Simulation summary

Crystal & Space group & Method & Result \\
\hline
Ce$_{6}$PaS$_{12}$ & R$\bar{3}$ & r2SCAN+rVV10 & μ_0M_s 0.12 T; Fermi-level spin polarization 100 % \\
YCd$_{2}$NpO$_{6}$ & R3 & r2SCAN+U & principal EFG component V$_{zz}$ at the Y site 1.44 ×10²¹ V/m²; yttrium electric field gradient (EFG) asymmetry parameter 0.00 \\
Sb$_{2}$O$_{2}$Se & I4/mmm & r²SCAN & effective mass of electrons 0.21 m_0 \\
Pd8ZnAl2 & Immm & r²SCAN & average Bader volume per Pd atom 17.5 Å3; average Bader volume per Zn atom 11.2 Å3; average Bader volume per Al atom 6.0 Å3 \\